With r²SCAN-D4//ωB97X-D3(BJ), we obtain for the gas-phase dissociative ionization e⁻ + ZnEt(OSiH3) → Zn(OSiH3)⁺ + C2H5 + 2 e⁻ (remark: not checked against measurements) a thermochemical threshold at 0 K of 11.67 eV.
Calculations on the reaction O-H* + MoO2Cl2 → O-MoO2Cl* + HCl at a full inhibitor layer of tris(dimethylamino)(methyl)silane (bound by SiMe(NMe2)3 + H* → SiC5H15N2* + C2H7N; 1.8 per nm²) on a-Al2O3 (7.2 OH/nm²) (in-plane cell area 1.11 nm²) with optB88-vdW//r²SCAN+rVV10 (remark: not checked against measurements; one patch of a glass that a learned potential made; other bonds change too; the slab has a lower form) yield an ETS relative to the separated reactants of -0.12 eV, a ΔE‡ (from the adsorbed state) of 1.16 eV, a ΔEr for forming the adsorbed products from the non-interacting reactants of -0.54 eV and an overall energy change of reaction from isolated reactants to isolated products of -0.18 eV.
Calculations on the reaction Si-O + H2O → Si-OH + H-O of one molecule with one Si-O bond in B-doped silica glass with B/Si = 4/15 (simulated as Si30B8O72) (for one representative 1.62 Å Si–O bond, attacked Si coordinated by 4 O, leaving O by 2 Si, Si–O–Si angle 136°) with r²SCAN+rVV10 (remark: the glass is a bond-switching model) yield a computed E_LUMO − E_HOMO at Γ for the starting cell without the molecule of 6.21 eV, a computed supercell band gap at Γ with the unreacted molecule nearby of 5.53 eV and a computed Eg(Γ) of the product cell of 6.22 eV.
Calculations on the reaction Ru(dmbd)(CO)3(g) + 3 O2(g) → Ru(s) + 9 CO(g) + 5 H2(g) (dmbd: 2,3-dimethylbutadiene) with rev-vdW-DF2 (remark: this method missed its lab check, putting depositions too far uphill) yield an electronic energy change of the reaction, ΔE of -0.99 eV, a Gibbs free energy of reaction at 200 °C and 1 bar partial pressure of each gas of -9.10 eV, a Gibbs free energy of reaction at 300 °C and 1 bar partial pressure of each gas of -10.50 eV and a Gibbs free energy of reaction at 400 °C and 1 bar partial pressure of each gas of -11.91 eV.
Calculations on orthorhombic MoCo2B4 (Immm) (r2SCAN-relaxed structure, a < b < c) with PBEsol + Boltzmann transport with a constant relaxation time (remark: the same calculation in r2SCAN missed its lab check on Hall coefficients for a constant mean free path; a component's sign depends on the scattering that is assumed) yield an ordinary low-field Hall coefficient RH for B ∥ a at 295 K (negative for electrons) of -0.048 ×10⁻¹⁰ m³/C, a 295 K ordinary Hall coeff. (low field, B along b, − for electrons, + for holes) of -0.665 ×10⁻¹⁰ m³/C, a normal Hall coefficient at 295 K in a weak magnetic field parallel to c (negative for n-type conduction) of 0.471 ×10⁻¹⁰ m³/C and an ordinary RH at 295 K (low-field limit, directional average, negative if electron-like) of -0.081 ×10⁻¹⁰ m³/C.
With RPBE + harmonic transition-state theory on rescaled rev-vdW-DF2 geometries and vibrations, we obtain for inward migration of nitrogen at the Ni/Si-terminated (111) surface of NiSi (axes b < a < c, the most weakly bound atom of an adsorbed layer of 10.4 N atoms/nm² (8 per cell), with the others left on the surface, from its most stable site up to 2.15 Å deep to that 2.15 to 4.3 Å deep) (remark: not checked against measurements; a whole plane shifted sideways, so it may depend on the slab's size; metastable, as a structure with a displaced host atom lies lower) a base-10 logarithm of the rate constant in s⁻¹ at 200 °C of -6.0, a base-10 logarithm of the rate constant in s⁻¹ at 300 °C of -2.7 and a base-10 logarithm of the rate constant in s⁻¹ at 400 °C of -0.4.
Calculations on the reaction Ti(C6H6)2* → Ti(cyclo[CCHCHCHCHCH])(C6H6)* + H* on Si-terminated C54-TiSi2(111) with harmonic transition-state theory on rev-vdW-DF2 (remark: this method missed its lab check on barriers) yield a log₁₀ of the forward rate constant kf (s⁻¹) at 200 °C of 7.8, a log₁₀ of the forward rate constant kf (s⁻¹) at 300 °C of 8.6, a log₁₀ of the forward rate constant kf (s⁻¹) at 400 °C of 9.2, a common logarithm of the rate constant of the back reaction in s⁻¹ per site, at 300 °C and unit coverages of 3.4 and a log10 of the reactive sticking probability at 300 °C of -0.4.
With RPBE//rev-vdW-DF2, we obtain for the HCHO adsorbate on the mixed molybdenum/nitrogen termination of beta-Mo2N(001) (remark: the same calculation in rev-vdW-DF2 missed its lab check on binding energies) a Gibbs free energy change on adsorption (harmonic) at 200 °C and 10 Pa of -0.08 eV, a Gibbs free energy change on adsorption (harmonic) at 300 °C and 10 Pa of 0.19 eV and a Gibbs free energy change on adsorption (harmonic) at 400 °C and 10 Pa of 0.45 eV.
Calculations on a vacancy of Ge in rutile GeO2 (P42/mnm) (charge -3, spin 1/2, about C1 symmetry, nucleus: O with 2 Ge at 1.77 to 1.78 Å, 2.79 Å from the atom with the most spin) with r²SCAN on HSE06 geometries (remark: the sign means little, as η is near 1) yield an electric quadrupole interaction constant eQV_zz/h of O-17 of -6.54 MHz.
With transition-state theory on ωB97M(2)//PBE0-D3(BJ), we obtain for the gas-phase reaction AsH2(OEt) → AsH2(OH) + C2H4 (remark: not checked against measurements) a base-10 logarithm of the high-pressure limiting rate constant (in s⁻¹) at 200 °C of -15.4, a base-10 logarithm of the high-pressure limiting rate constant (in s⁻¹) at 300 °C of -10.2 and a base-10 logarithm of the high-pressure limiting rate constant (in s⁻¹) at 400 °C of -6.6.
With r²SCAN-D4//PBE0-D3(BJ), we obtain for the gas-phase reaction W(NEtMe)6 + H2O → W(NEtMe)5(OH) + HNEtMe (remark: not checked against measurements; the barrier from the reactants' complex may be much higher) a HTS − ΣH(separated reactants) at 298 K, one step of 169.2 kJ mol⁻¹.
With rev-vdW-DF2, we obtain for Mo(OH)* dissociation to MoO* + H* at the (110) surface of molybdenum (remark: this method puts whole depositions too far uphill) a ΔE_rxn (species adsorbed separately) of -1.02 eV.
With r²SCAN+rVV10, we obtain for w-AlN:(Ca,O) with Ca substituting 4.17% of cations and O substituting 4.17% of anions (stress-free, single Al46Ca2N46O2 special quasirandom structure, collective polarization reversal through the hexagonal-BN-like intermediate) (remark: this method missed its lab check; real films switch at far lower fields) an ideal coercive field from the steepest point of the switching energy profile, forward of 28.9 MV/cm and an ideal coercive field from the steepest point of the switching energy profile, backward of 29.1 MV/cm.
With r²SCAN, we obtain for tetragonal (P42/nmc) Hf0.5Zr0.5O2 with Ga on 12.5% of the cation sites and compensating vacancies on 3.12% of the O sites (clamped to the polar phase's (001) plane at 0% biaxial strain, in its own lowest orientation, one quasi-random Hf14Zr14Ga4O62 cell) (remark: not checked against measurements; the tetragonal cell is distorted, and is tetragonal only on average) a shortest pseudocubic lattice parameter of 5.027 angstrom, a pseudocubic lattice parameter bpc, with apc ≤ bpc ≤ cpc of 5.067 angstrom and a max(apc, bpc, cpc) of 5.272 angstrom.
Calculations on cubic Nb (Im-3m) (sheared along [-1-11] on (123), cell otherwise free to relax) with r²SCAN (remark: the structure may change to another form before the highest stress) yield a shear-induced dilatation at 2.4% shear strain of 0.0 %, a shear-induced dilatation at 3.5% shear strain of 0.1 %, a shear-induced dilatation at 5.2% shear strain of 0.1 %, a shear-induced dilatation at 7% shear strain of 0.1 %, a shear-induced dilatation at 10.5% shear strain of 0.3 % and a shear-induced dilatation at 14% shear strain of 0.5 %.
With TASK, we obtain for oxygen vacancy with incorporated nitrogen near the interface between amorphous Al2O3 and the amorphous InGaZn4O7 beneath it (0.2 Å into the a-Al2O3 from interface 1) (remark: one site in one model; shallow levels aren't counted; includes a wider rearrangement of the stack; a charge that is stable in HSE06 wasn't tried in r2SCAN) a q(EF = E_VBM), a-InGaZn4O7 of 2 e and a stable charge state at the CBM of amorphous InGaZn4O7 of -1 e.
Calculations on Sb (single atom) / free-standing pristine 1L GaS with rev-vdW-DF2 on r²SCAN+rVV10 geometries (remark: the same calculation in r2SCAN+rVV10 missed its lab check) yield a depth of the deepest binding site below the free-atom energy (positive if bound) of 0.22 eV and a transition-state energy relative to the isolated atom, for passage through the sheet of 2.23 eV.
Calculations on the gas-phase dissociation HfCl2(OMe)2⁺ → HfCl(OMe)2 + Cl⁺ with ωB97M-V//ωB97X-D3(BJ) (remark: not checked against measurements) yield a dissociation energy at 0 K of 8.27 eV.
Calculations on a surface O atom (bonded to 2 Ti; level with the surface's top heavy atom; one of 6 alike) of clean anatase TiO2(101) with r²SCAN on r²SCAN+rVV10 geometries yield an O Bader charge (ground state) of -1.02 e and a Bader charge of O with the core hole (hole charge included) of -0.66 e.
With r²SCAN on r²SCAN+rVV10 geometries, we obtain for 2H-MoSe2 (P63/mmc) with Ta on 12.5% of the Mo sites (2.0×10²¹ cm⁻³) (bulk layered crystal, periodic array of neutral dopants, at the undoped r2SCAN+rVV10 lattice, no spin-orbit coupling) (remark: not checked against measurements) an energy shift on doping of the lowest component of the split conduction band minimum of 0.075 eV, a spectral weight carried by the lowest level arising from the conduction-band-edge splitting of 77 %, a doping-induced shift of the second-lowest level of the split conduction band edge of 0.202 eV and a spectral weight (split conduction band edge, 2nd-lowest level) of 14 %.
With r²SCAN+rVV10, we obtain for GaN (wurtzite), Sc content 25% of cation sites ((0001) film, -2% biaxial strain, one Ga36Sc12N48 SQS) a mean in-plane Born effective charge of Ga (plane normal to c) of 2.66 e, a mean Z*∥(Ga), parallel to c of 2.78 e, a mean in-plane Born effective charge of Sc (plane normal to c) of 3.05 e, a mean Z*∥(Sc), parallel to c of 3.22 e, a mean in-plane Born effective charge of N (plane normal to c) of -2.76 e and a mean Z*∥(N), parallel to c of -2.89 e.
With r²SCAN, we obtain for Ru on a lattice site (Ru_Si) in diamond cubic Si (Fd-3m) (ground-state configuration in each charge state) an Ω_rel at q = 0 of -2.8 Å³, a slope of the defect formation energy versus biaxial strain in the (001) plane (tensile positive) for charge state 0 of 21 meV/% and a strain coefficient of the formation energy for uniaxial stress along [110], tension positive, charge state q = 0 of 10 meV/%.
Calculations on iPrOH adsorbed on TiN(111), with a full layer of NH in the places of the next N (molecularly adsorbed at 1.08 per nm²) with r²SCAN+rVV10 (remark: an idealized termination) yield a net Bader charge of the adsorbate of -0.02 e and an adsorption-induced work function change of 0.21 eV.
Calculations on a surface In atom (bonded to 5 O, and to O of the adsorbate; 1.3 Å below the adsorbate-free surface's top heavy atom; one of 2 alike) beside reacted MoO2Cl2 (split into ClMoO2 (on In and O) and Cl (on In)) on bare (111) surface of cubic bixbyite In2O3 (adsorbed at an areal density of 0.56/nm²) with PBEsol ΔSCF on r²SCAN+rVV10 geometries (remark: its lab check passed, but had no case like this; other products may be lower) yield a ΔBE(In 3d5/2) vs. the substrate peak of 0.12 eV.